First-principles data

## barium copper silicide (BaCu2Si) in P63/mmc, hexagonal, (11-20) facet, 10.3 Å slab
SG4 results
remark: doubtful: it includes the strain energy of another functional's geometry
surface energy γ: 1.00 J m⁻²